DFT results

At the PBEsol level, Al5 As5 B2 P2 [R3m] (remark: doubtful: it includes the strain energy of another functional's geometry) shows a formation energy of -0.2 eV/atom.